{"compound": "NiSi", "space_group": "No. 62", "system": "MnP structure with b < a < c, under (100) biaxial tension, equal in-plane strains, zero out-of-plane normal stress", "method": "PBEsol", "remark": "not checked against measurements; not well converged with the k-mesh, so an early peak may not be real", "ideal biaxial strength (first maximum of the true stress) [GPa]": 13.3, "nominal equibiaxial strain at the stress maximum [%]": 7.2}
{"compound": "an isolated pair of neutral Se and Cd atoms", "system": "lowest electronic state found, spin-unrestricted", "method": "scalar-relativistic r2SCAN", "twice the total spin projection (2S_z) at 1 Å": 0.00, "twice the total spin projection (2S_z) at 1.1 Å": 0.00, "twice the total spin projection (2S_z) at 1.2 Å": 0.00, "twice the total spin projection (2S_z) at 1.3 Å": 0.00, "twice the total spin projection (2S_z) at 1.4 Å": 0.00, "twice the total spin projection (2S_z) at 1.5 Å": 0.00}
{"compound": "3C-SiC", "space_group": "F-43m", "system": "interstitial P, in the lowest form on its migration path", "method": "PBEsol", "remark": "a rival form or path lies close; not checked against measurements", "defect relaxation volume in charge state +1 at E_F = E_VBM [Å^3]": 24.1, "trace of the relaxation volume tensor for q = +1, E_F at the CBM [Å^3]": 23.5}
{"compound": "surface reaction CH3C(C)C(CH2)(CH3)O* + O* ⟶ CH3C(C)C(CH)(CH3)O* + OH* on the Ru(0001) slab", "method": "r2SCAN+rVV10//rev-vdW-DF2", "remark": "the same calculation in rev-vdW-DF2 missed its lab check", "activation energy E_a (reference: reactants adsorbed separately) [eV]": 1.75}
{"compound": "the aqueous cleavage of the Si-C bond of Si(OH)F2-CH2SiH3 (a cluster model of SiC or SiCO) by acid hydrolysis with H3O⁺", "system": "3 further explicit waters, etchant at 1 mol/L, associative path", "method": "ωB97M-V/C-PCM//B3LYP-D4", "remark": "this method missed its lab check; probably too high, as the hydronium must stay beside the bond", "Δ‡G at 25 °C (greatest increase from the reactants or any preceding local minimum) [kJ mol⁻¹]": 198.1, "log10 of the per-bond transition state theory rate in s⁻¹ at 25 °C in 1 M etchant": -21.9}
{"compound": "diamond cubic Si", "space_group": "Fd-3m", "system": "Ga on Si's site next to a vacancy of Si, charge +1, atom: Ga with 3 Si at 2.37 Å, part of the defect", "method": "HSE06 ΔSCF on r2SCAN geometries", "remark": "such values missed their lab check, which had only other elements; one k-point can split like atoms by about 0.3 eV", "Ga 2p BE shift referenced to the gallium-on-silicon defect with charge -1 [eV]": 1.46}
{"compound": "InGaZnO4 with an amorphous structure", "system": "In atom (bonded to 5 O; to 6 O without the defect; 2.43 Å from the defect) at an O vacancy holding one H (charge +1; as H on metal; the missing O was bonded to 3 In and 1 Zn; nearest metals Zn at 1.9 Å, In at 2.0 Å, In at 2.4 Å, In at 2.4 Å and Ga at 3.5 Å)", "method": "LAK on r2SCAN geometries", "remark": "such values missed their lab check, which had only other elements; a learned potential made the glass", "¹¹⁵In C_Q [MHz]": -194}
{"compound": "180° domain wall of (010) orientation in ZrO2 in its polar orthorhombic Pca2_1 structure", "system": "with the tetragonal pattern reversed and the polar layers shifted by half a cell, strained across the polar axis by 0% along a and -1.5% along b", "method": "r2SCAN+rVV10", "remark": "not checked against measurements", "calculated energy band gap (of a single domain, on the supercell's k-mesh) [eV]": 4.38, "calculated energy band gap (with the walls, on the supercell's k-mesh) [eV]": 3.86, "valence band edge relative to the single-domain value [eV]": 0.43, "conduction band offset relative to a single domain [eV]": -0.09}
{"compound": "aqueous conversion of [TaO(C2HO4)(C2O4)(H2O)2] (pentagonal bipyramidal, singlet, ligand bound by 4 carboxyl O, protonated at carboxyl O) to [Ta(C2O4)2(OH)(H2O)2] (pentagonal bipyramidal, singlet, ligand bound by 4 carboxyl O)", "system": "balanced by liquid water; ligand, in any protonation state: oxalate", "method": "LC-ωPBE-D3(BJ)/SMD//B3LYP-D4 with no outer waters", "remark": "not checked against measurements", "ΔG° at 25 °C [kJ mol⁻¹]": -7.7}
{"compound": "the reaction CCHCH2CHC* + O* → CCHCHCHC* + OH* on Ir(111)", "method": "rev-vdW-DF2", "remark": "this method missed its lab check; a much lower path may exist", "activation energy E_a (reference: reactants adsorbed separately) [eV]": 1.28}
{"compound": "reaction Al(N(CH3)2)2(EtCp)* → Al(N(CH3)2)(EtCp)* + N(CH3)2* on Al/Ir-terminated IrAl(110)", "method": "r2SCAN+rVV10//rev-vdW-DF2", "remark": "the same calculation in rev-vdW-DF2 missed its lab check", "transition-state energy relative to the adsorbed reactant [eV]": 1.15, "apparent activation energy relative to the gas-phase reactant [eV]": -3.04}
{"compound": "hydroxylated w-ZnO(0001) with 5.6 bridging OH nm⁻²", "system": "reaction HfCl4 → HfCl3* + Cl*, 1.08 nm² periodic slab model", "method": "HSE06-D3(BJ)//r2SCAN+rVV10", "remark": "r2SCAN+rVV10 missed its lab check on barriers; the polar slab has an unscreened field", "transition-state level, with the zero of energy at the separated reactants [eV]": -3.58}
{"compound": "the gas-phase dissociative electron attachment e⁻ + Zr(NEtMe) → Zr⁻ + NEtMe", "method": "ωB97M-V//ωB97X-D3(BJ)", "remark": "not checked against measurements; a ground state's spin is unsure; an atom's spin-orbit lowering may be too small", "reaction threshold energy from thermochemistry at 0 K [eV]": 3.09}
{"compound": "rutile O2Sn", "space_group": "No. 136", "system": "P atom occupying a Sn lattice site (P_{Sn}), 1E20 defects/cc, defect charge +1, free-carrier scattering off", "method": "PBEsol (partly with r2SCAN force constants) + T-matrix and Boltzmann transport", "remark": "the same calculation in r2SCAN missed its lab check on dopants that give free carriers", "mean rate of pure mass-difference scattering of phonons by defects at 1.5 THz [ns⁻¹]": 0.46, "mean rate of pure mass-difference scattering of phonons by defects at 2 THz [ns⁻¹]": 1.6, "mean rate of pure mass-difference scattering of phonons by defects at 3 THz [ns⁻¹]": 10, "mean rate of pure mass-difference scattering of phonons by defects at 4 THz [ns⁻¹]": 35, "mean rate of pure mass-difference scattering of phonons by defects at 6 THz [ns⁻¹]": 46, "mean rate of pure mass-difference scattering of phonons by defects at 8 THz [ns⁻¹]": 64}
{"compound": "adsorbate-free Mo(110)", "system": "reaction GaMe3 → GaMe2* + Me* (dissociative adsorption), 1.12 nm² simulation cell", "method": "rev-vdW-DF2//r2SCAN+rVV10", "remark": "not checked against measurements", "adsorption energy of the reactant before it reacts (negative values mean binding) [eV]": -1.65, "E_rxn (product vs. separated reactants) [eV]": -2.52}
{"compound": "monoclinic (P21/c) HfO2 with Nb on 12.5% of cation sites and N on 6.25% of anion sites", "system": "zero stress, one Hf28Nb4O60N4 special quasirandom structure (SQS)", "method": "HSE06 on r2SCAN+rVV10 geometries", "remark": "not checked against measurements", "highest occupied level relative to that of the polar Pca2_1 phase, aligned at the anions [eV]": -0.18, "conduction band minimum relative to that of the polar Pca21 phase (aligned at the anions) [eV]": 0.03}
{"compound": "Hf(NMe2)4 adsorbed on TiN(111), with a full layer of NH in the places of the next N", "system": "0.68 intact molecules per nm²", "method": "r2SCAN+rVV10", "remark": "an idealized termination", "closest-contact distance between adsorbate Hf and surface H atoms not bonded to each other [Å]": 3.39, "maximum adsorption-induced Hf–N bond length change [Å]": 0.012}
{"compound": "orthorhombic (Pca2_1) Hf0.5Zr0.5O2(001) ferroelectric capacitor with W(110) electrodes at zero bias", "system": "8 cation planes thick, ordered alloy, bcc W strained to fit the film, abrupt single-domain model, polarization counted from cubic fluorite, with 1/2 O added for each outermost cation at its top interface, at the bottom electrode", "method": "PBEsol with a finer k-mesh on r2SCAN+rVV10 geometries", "remark": "the same calculation in r2SCAN+rVV10 missed its lab check; includes any change in the interface's bonding", "switching-induced shift of the electron injection barrier (P away from minus toward the electrode) [eV]": -0.30}
{"compound": "zinc-blende BP", "space_group": "F-43m", "system": "Mg on B's site", "method": "HSE06", "remark": "not checked against measurements", "ZPL energy for electron capture by the 0 charge state [eV]": 1.39, "lattice reorganization energy λ (e⁻ capture, initial q = 0) [eV]": 0.15, "mean phonon energy ħω for electron capture at q = 0 [meV]": 78, "S (Huang–Rhys, lower bound) for e⁻ capture at q = 0": 1.9, "classical barrier height E_b for radiationless electron capture at defect charge 0 [eV]": 2.56, "luminescence band maximum for radiative capture of an electron by the defect with charge 0 [eV]": 1.24}
{"compound": "bixbyite In2O3", "system": "W–vacancy complex (W_{In}–V_{In}), lowest-energy configuration for each charge state", "method": "HSE06", "remark": "not checked against measurements", "ΔE_f (q = 0) at a hydrostatic volume change ΔV/V_0 = -1.5% [meV]": -5, "ΔE_f (q = 0) at a hydrostatic volume change ΔV/V_0 = +1.5% [meV]": -15, "change in defect formation energy at -2% biaxial strain in the (001) plane, most favorable orientation, charge state 0 [meV]": -100, "change in defect formation energy at +2% biaxial strain in the (001) plane, most favorable orientation, charge state 0 [meV]": -147, "change in defect formation energy at -1% strain under uniaxial stress along [110] for charge state 0, most favorable orientation [meV]": -37, "change in defect formation energy at +1% strain under uniaxial stress along [110] for charge state 0, most favorable orientation [meV]": -23}
{"compound": "amorphous-phase HfSiO4", "system": "reaction Hf-O + NH3 → Hf-NH2 + H-O of one molecule with one Hf-O bond, single site chosen for a low-energy TS and product: bond length 1.97 Å, Hf under attack bound to 6 O, departing O bound to 2 Hf with a bond angle of 107°", "method": "r2SCAN on r2SCAN+rVV10 geometries", "remark": "barely checked against measurements; a learned potential made the glass; other bonds change too; probably about 0.2 eV too low, to judge by coupled cluster on molecules; the search is unsure in glasses with a metal; includes the molecule's move from another atom, where it may react more easily; the attacked bond doesn't fully break", "E_a (from the molecule's lowest state next to the bond) [eV]": 1.79}
{"compound": "the gas-phase ligand exchange MoO2Br2 + Al(CH3)2Cl → MoO2BrCl + Al(CH3)2Br", "method": "PBE0-D3(BJ)//ωB97X-D3(BJ)", "remark": "not checked against measurements", "Δ_rH(298 K) [kJ mol⁻¹]": 5.2}
{"compound": "indium zinc oxide (amorphous, 1 In per 1 Zn)", "system": "In atom (bonded to 5 O; 1.81 Å from the defect) at an O vacancy (charge +2; the missing O was bonded to 4 In; nearest metals In at 1.8 Å, In at 2.3 Å, In at 2.7 Å, In at 2.7 Å and In at 3.4 Å)", "method": "r²SCAN", "remark": "not checked against measurements; a learned potential made the glass; the structure isn't a minimum in HSE06; includes a lasting rearrangement of the glass; without the cell's charged background, about 0.2 eV higher per unit of positive charge; with the core hole its sign may differ", "initial-state In 1s core-level binding energy shift relative to the In average in the defect-free film [eV]": 0.34, "defect-induced initial-state shift in the In 1s binding energy of the same atom [eV]": -0.23}
{"compound": "gas-phase EI fragmentation pathway BF3(OH2) + e⁻ → BF2(OH2) + F⁺ + 2e⁻", "method": "CCSD(T)//ωB97X-D3(BJ)", "remark": "not checked against measurements", "reaction threshold energy from thermochemistry at 0 K [eV]": 24.75}
{"compound": "reaction Al(EtCp)Cl2* → Al(EtCp)Cl* + Cl* on Al/Ni-terminated NiAl(110)", "method": "harmonic transition-state theory on optB88-vdW//rev-vdW-DF2", "remark": "the same calculation in rev-vdW-DF2 missed its lab check on barriers", "log₁₀ of the forward rate constant k_f (s⁻¹) at 200 °C": 10.2, "log₁₀ of the forward rate constant k_f (s⁻¹) at 300 °C": 10.7, "log₁₀ of the forward rate constant k_f (s⁻¹) at 400 °C": 11.0, "lg(k_rev/s⁻¹) at 300 °C, site-normalised, unit coverages": 12.6, "log10 γ at 300 °C, γ = reaction probability per gas-surface collision": 0.0}
{"compound": "monoclinic HfO2(-111) hydroxylated to 2.3 bridged and 2.3 terminal OH groups/nm²", "system": "reacted NF3 (split into FN (on O) and 2 × F (on Hf)), adsorbate coverage of 0.76 per nm²", "method": "r2SCAN on r2SCAN+rVV10 geometries", "remark": "other products may be lower", "vacuum level with the adsorbate relative to that of the adsorbate-free surface [eV]": 0.39}
{"compound": "missing O atom with 2 H atoms added, near the boundary of amorphous HfO2 on amorphous In2O3", "system": "a-In2O3 side of interface 1, d = 6.5 Å", "method": "TASK", "remark": "one site in one model; one charge is only metastable; the glass itself may hold the carrier; the passivant doesn't stay bonded at the defect; a nearby site is lower; a lower state of another sort isn't counted; includes a wider rearrangement of the stack; an unsure charge correction; the same calculation in HSE06 missed its lab check", "+4/+2 CTL referenced to the VBM of amorphous In2O3 [eV]": 2.58}
{"compound": "Ge(001) 2×1 surface without co-adsorbates", "system": "reaction GeH3* → GeH2* + H* (decomposition of an adsorbed fragment; the group's H moves to a surface Ge atom that is bonded to its site, and its Ge atom bonds to a surface Ge atom that is bonded to its site) at neighbouring atoms of two dimers in one row (Ge-GeH3 and Ge-H), 2.56 nm² simulation cell", "method": "transition-state theory on HSE06-D3(BJ)//r2SCAN+rVV10", "remark": "r2SCAN+rVV10 missed its lab check on barriers; a state with two lone dangling bonds may have a lower, spin-polarized form", "log10 of the rate constant in s⁻¹ at 300 °C": 8.1, "log10 of the rate constant in s⁻¹ at 400 °C": 8.7, "log10 of the rate constant in s⁻¹ at 500 °C": 9.2}
{"compound": "Rh", "space_group": "No. 225", "system": "kink in the B step (close-packed, with a triangular microfacet) on the (111) surface, using the kinked (9 11 5) surface without reconstruction, kink separation 6.7 Å, terraces of width 7.7 Å", "method": "PBEsol", "E_kink(unrelaxed) − E_kink(relaxed) [meV]": 21, "excess broken bonds per kink over a straight step (bond length ≤ 3.20 Å)": 1}
{"compound": "amorphous Si3N4 surface with 4.3 NH2 nm⁻² and 4.3 NH nm⁻²", "system": "reaction [C4H10O3Si]H* + HfCp(NMe2)3 → [C4H10O3Si]Hf(C5H5)(NMe2)2* + HNMe2 (HfCp(NMe2)3 = (cyclopentadienyl)tris(dimethylamido)hafnium) at a full inhibitor layer of butyltrihydroxysilane (bound by Si(nBu)(OH)3 + NH2* → SiC4H11O3* + NH3; 3.4 per nm²), 1.16 nm² periodic slab model", "method": "HSE06-D3(BJ)//r2SCAN+rVV10", "remark": "not checked against measurements; its edge-sharing tetrahedra may be unusually reactive; one patch of a glass that a learned potential made; the slab has a lower form", "E(adsorbed products) − E(separated reactants) [eV]": -0.21}
{"compound": "w-Al0.500Sc0.250Y0.250N with a 180° domain wall on (11-20)", "system": "armchair 180° wall, one random site decoration, 240 sites", "method": "PBEsol on r2SCAN+rVV10 geometries", "remark": "not checked against measurements", "wall energy [mJ/m²]": 154, "mean DW migration barrier, planar wall, per step [mJ/m²]": 111}
{"compound": "SiF3-NHSiH3 + NH4⁺/HF2⁻ reaction in water (Si–N cleavage, silicon nitride cluster model)", "system": "with 3 extra water molecules treated explicitly, 1 mol L⁻¹ preassembled etchant, via an associative pathway", "method": "B3LYP-D4/C-PCM", "remark": "this method missed its lab check; rough, as its top isn't a saddle; ωB97M-V's Si-N barriers are far below those from measured etch rates", "Gibbs free energy rise ΔG (25 °C, between the two barrier-defining points of ωB97M-V) [kJ mol⁻¹]": 40.3}